Task: estimate the PBE0-D3(BJ)/SMD//B3LYP-D4 result for the aqueous cleavage of the Si-N bond of Si(OH)3-NHSiH3 (a cluster model of silicon nitride) by water (helped by F⁻) (3 further explicit waters, etchant at 1 mol/L, direct path with no adduct) (remark: this method missed its lab check).
Answer: Gibbs energy of the reactant complex relative to the separated reactants (25 °C) 4.9 kJ/mol, Gibbs energy of the transition state relative to the separated reactants (Si-O forms, Si-N breaks and H transfer, 25 °C) 75.6 kJ/mol and Gibbs energy of the product complex relative to the separated reactants (25 °C) -19.6 kJ/mol

Task: estimate the ωB97X-D3(BJ) result for gaseous ZrF4(PH3)⁺ (doublet, in loosely held pieces, cation of: tetrafluoro(phosphine)zirconium).
Answer: shortest Zr-F distance 1.876 Å and Zr-P distance 4.290 Å

Q: What does B2GP-PLYP-D3(BJ)//ωB97X-D3(BJ) give for the gas-phase dissociative ionization e⁻ + TiF4(NMe3) → TiF4⁺ + NMe3 + 2 e⁻ (remark: not checked against measurements)?
A: The thermochemical threshold energy at 0 K is 15.44 eV.

Task: estimate the r2SCAN+rVV10 result for Ca:HfO2 in the antipolar Pbca phase, 3.12 cation% Ca, with compensating V_O on 1.56% of O sites (-1% biaxial strain relative to the polar phase's (001) plane, lowest-energy orientation for this phase, one Hf31CaO63 SQS cell) (remark: not checked against measurements).
Answer: calculated band gap (counting any defect levels) 4.3 eV

Q: What does r²SCAN give for a Ga atom (bonded to 4 O; 3.15 Å from the defect) at an O vacancy (charge 0; the missing O was bonded to 2 Ga and 1 Zn; nearest metals Ga at 2.3 Å, Zn at 2.7 Å, Ga at 3.1 Å, Ga at 3.2 Å and Zn at 3.5 Å) in amorphous InGaZnO4 (remark: not checked against measurements; a learned potential made the glass; includes a lasting rearrangement of the glass; with the core hole its sign may differ)?
A: The initial-state Ga 1s binding-energy shift (relative to its element's mean in the defect-free film) is -0.01 eV and the initial-state Ga 1s binding-energy shift (relative to the same atom without the defect) is 0.09 eV.

Q: What does ωB97M-V//ωB97X-D3(BJ) give for the gas-phase ion-pair formation e⁻ + HfCpCl3 → HfCpCl2⁺ + Cl⁻ + e⁻ (remark: not checked against measurements)?
A: The thermochemical threshold energy at 0 K is 8.19 eV.

Task: estimate the r²SCAN result for a molybdenum interstitial (Mo_i) in Al5Mo (space group R-3c, #167) (remark: not checked against measurements; its lowest form is Mo on Al's site plus Al interstitial; a lower path may exist).
Answer: migration volume (along c) 9.5 Å³, Vineyard attempt frequency (along c) 12 THz and magnitude of the saddle's imaginary frequency (along c) 0.4 THz

Q: What does RPBE give for a single Cu self-diffusion hop by the vacancy mechanism in copper dialuminide (space group I4/mcm, #140) (jump distance 4.24 Å, fractional displacement (-0.5, -0.5, 0)) (remark: not checked against measurements; the jump passes through an intermediate minimum)?
A: The energy barrier is 2.00 eV.

Q: What does ωB97M-V//ωB97X-D3(BJ) give for gaseous Mn (name: manganese atom) (remark: not checked against measurements)?
A: The adiabatic ionization energy is 7.56 eV.

Task: estimate the ωB97M-V//ωB97X-D3(BJ) result for the gas-phase dissociation ZrCp(OH)⁺ → ZrCp + OH⁺ (remark: not checked against measurements; a ground state's spin is unsure).
Answer: dissociation energy at 0 K 13.01 eV

Q: What does ωB97M-V/SMD//B3LYP-D4 give for the first transition state in the aqueous cleavage of the Si-Cl bond of Si(OH)3-Cl by HF2⁻ (3 further explicit waters, etchant at 1 mol/L, associative path; at this point: Si-F forms and H transfer)?
A: The Si-Cl Wiberg bond order (bond to the leaving group) is 0.68, the intrinsic atomic orbital charge on the central Si is 1.77 e, the intrinsic atomic orbital charge on the leaving Cl is -0.50 e and the Si-F Wiberg bond order (forming bond) is 0.24.

Task: estimate the ωB97X-D3(BJ) result for gaseous Sc(SiH2Br)Br2.
Answer: dipole moment 2.56 D

Task: estimate the RPBE + dilute-defect thermodynamics result for Al vacancy in OsAl (space group Pm-3m) (remark: the same calculation in r2SCAN missed its lab check on diffusion in compounds; uses lower magnetic states in which it wasn't relaxed).
Answer: effective (Arrhenius) formation energy at 300 °C (stoichiometric crystal) 3.18 eV, effective (Arrhenius) formation energy at 300 °C (0.2 at.% excess Al) 3.69 eV and effective (Arrhenius) formation energy at 300 °C (0.2 at.% excess Os) 2.66 eV

Q: What does CCSD(T)//ωB97X-D3(BJ) give for the gas-phase dissociative electron attachment e⁻ + GeHEt → GeH + C2H5⁻ (remark: not checked against measurements)?
A: The thermochemical threshold energy at 0 K is 2.77 eV.

Q: What does scalar-relativistic ωB97M-V give for a single gas-phase pair of neutral Sc and As atoms (CM-frame energies, classical scattering off the repulsive wall of the lowest electronic state found) (remark: not checked against measurements)?
A: The momentum-transfer cross section (at 100 eV) is 3.88 Å², the momentum-transfer cross section (at 300 eV) is 2.31 Å², the momentum-transfer cross section (at 1000 eV) is 1.14 Å² and the momentum-transfer cross section (at 3000 eV) is 0.568 Å².

Task: estimate the r²SCAN result for interstitial Si in ferroelectric LiTaO3 (space group R3c) (remark: the guest may have taken a host atom's site).
Answer: Bader charge of the Si atom (defect charge +4) 3.31 e